{"compound": "tetragonal IrCu4Zn5", "space_group": "P4/mmm", "method": "r2SCAN", "ε1 at 633 nm": -13, "absorptive part ε2 of the complex permittivity for 633 nm light": 9.4}
{"compound": "Rh4CuGa5", "space_group": "P4/mmm", "method": "r2SCAN", "optical absorption per unit volume of a small spherical particle in water between 400 and 700 nm [μm²/μm³]": 18, "optical absorption per unit volume of a small spherical particle in water between 700 and 1350 nm [μm²/μm³]": 4.9}